DFT results

We ran r2SCAN+D4 on HgS [P63/mmc] and found that its heat of formation is -0.1 eV per atom. Experiment gives HgS (P3121) a formation enthalpy of -58.2 kJ/mol (298 K, red form). When ScTe2 [P-3m1] is calculated with r2SCAN+D4, the heat of formation is -1.0 eV per atom. We ran r2SCAN, averaged at 300 K, over all directions on SnTe3O8 [Ia-3] and found that its average hole effective mass is 13.07 m_0. We ran DFT-r2SCAN on the (11-20) surface of TlLaSn3Se5 [R3m] and found that its E_surf is 0.4 J m-2. We ran DFT-r2SCAN on NaBiW2O8 [P-1] and found that its shear modulus G is 30 GPa and its elastic modulus (E) is 77 GPa. We ran DFT-r2SCAN on GaGe8As [R3m] and found that its shear modulus G is 53 GPa and its elastic modulus (E) is 127 GPa. When NaHg2InTe4 [I-4] (temperature: 300) is calculated with Boltzmann equation in PET-MAD, on a structure that the potential relaxed and DFT didn't, the Tr(κ_L)/3 at 300 K (BTE, ML interatomic potential) is 0.45 W/(m K), the BTE-calculated κ_latt in the direction of easiest heat flow at 300 K (ML interatomic potential) is 0.47 W/(m K), the lowest directional lattice thermal conductivity at 300 K from the Boltzmann transport equation with a machine-learning interatomic potential is 0.42 W/(m K), the ratio of maximum to minimum directional lattice thermal conductivity at 300 K from the Boltzmann transport equation with a machine learning interatomic potential is 1.13, the κ_L,avg (300 K, isotopically pure, BTE, MLIP) is 0.45 W/(m K) and the MLIP-BTE average phonon linewidth normalized by frequency at 300 K is 6.38 %. We ran r2SCAN+rVV10 on Tl5VO5 [P1] and found that its bulk modulus B is 21 GPa.